{"formula": "Ru1 Si1 Y1", "sg": "Pnma, #62", "case": "(100) facet, Si-terminated, with Ru beneath", "xc": "r2SCAN meta-GGA", "mean tensile surface stress (τ11 + τ22)/2 [N/m]": -0.2}
{"formula": "Ge4 Ti5", "sg": "Pnma, #62", "case": "(100) facet, Ge-terminated, with 2 Ti and 2 Ti beneath", "xc": "r2SCAN meta-GGA", "mean tensile surface stress (τ11 + τ22)/2 [N/m]": 1.1}
{"formula": "La4 Ni2 Zn3", "sg": "P2/m, #10", "case": "(001) facet, Zn-terminated, with La beneath", "xc": "r2SCAN meta-GGA", "mean tensile surface stress (τ11 + τ22)/2 [N/m]": 0.2}
{"formula": "Ba5 Mo2 N7", "sg": "P-1, #2", "case": "(111) facet, Ba-terminated, with Ba, N, N, N, 2 Ba, BaN, N, N and Mo beneath", "xc": "r2SCAN meta-GGA", "remark": "The ionisation energy lies outside the usual range, so it may be wrong", "mean tensile surface stress (τ11 + τ22)/2 [N/m]": 0.6}
{"formula": "In3 La4 Zn1", "sg": "P4/mmm, #123", "case": "(100) facet, terminated by a half layer of La, with ZnIn₃ beneath", "xc": "r2SCAN meta-GGA", "mean tensile surface stress (τ11 + τ22)/2 [N/m]": 0.7}
{"formula": "V3Sn", "sg": "Pm-3n", "case": "(111) surface, ending in half a plane of Sn over 3 V", "xc": "r2SCAN meta-GGA", "mean tensile surface stress (τ11 + τ22)/2 [N/m]": 1.2}
{"formula": "μ-W₆Fe₇", "case": "(01-12) facet, W₂Fe₂-terminated, with Fe beneath", "xc": "r2SCAN meta-GGA", "mean tensile surface stress (τ11 + τ22)/2 [N/m]": 1.8}
{"formula": "Ge2 Ni1 Pr1", "sg": "Cmcm, #63", "case": "(001) facet, Ge2 Ni1 Pr1-terminated, with Ge2 Ni1 Pr1 beneath", "xc": "r2SCAN meta-GGA", "mean tensile surface stress (τ11 + τ22)/2 [N/m]": 2.3}
{"formula": "As1 S1 Sc2", "sg": "R-3m, #166", "case": "(10-14) facet, As1 S1 Sc2-terminated, with As1 S1 Sc2 beneath", "xc": "r2SCAN meta-GGA", "mean tensile surface stress (τ11 + τ22)/2 [N/m]": 1.9}
{"formula": "cubic SrNbO₃", "case": "(110) facet, terminated by a half layer of O, with SrNbO beneath", "xc": "r2SCAN meta-GGA", "mean tensile surface stress (τ11 + τ22)/2 [N/m]": 1.4}
{"formula": "Au1 Mg2", "sg": "Pnma, #62", "case": "(100) facet, Mg-terminated, with Mg beneath", "xc": "r2SCAN meta-GGA", "mean tensile surface stress (τ11 + τ22)/2 [N/m]": 0.9}
{"formula": "BaMn2O3", "sg": "Immm", "case": "(010) surface, ending in BaMn2O3 over BaMn2O3", "xc": "r2SCAN+U", "mean tensile surface stress (τ11 + τ22)/2 [N/m]": 2.2}
{"formula": "Ag1 Ir1 O6 Sb1", "sg": "P-31c, #163", "case": "(0001) facet, terminated by a half layer of Ag, with 3 O beneath", "xc": "r2SCAN meta-GGA", "mean tensile surface stress (τ11 + τ22)/2 [N/m]": -0.8}
{"formula": "C₁₂H₁₂CdO₆", "sg": "C222₁, #20", "case": "(011) facet, H-terminated, with HO beneath", "xc": "r2SCAN+rVV10", "mean tensile surface stress (τ11 + τ22)/2 [N/m]": 0.2}
{"formula": "N1 O2 Ti6", "sg": "P-31m, #162", "case": "(0001) facet, terminated by a half layer of O, with 3 Ti beneath", "xc": "r2SCAN meta-GGA", "mean tensile surface stress (τ11 + τ22)/2 [N/m]": 0.0}
{"formula": "Ag2 Ge1 Mg1 S4", "sg": "I-4, #82", "case": "(110) facet, terminated by a half layer of AgMg, with S beneath", "xc": "r2SCAN meta-GGA", "mean tensile surface stress (τ11 + τ22)/2 [N/m]": 0.4}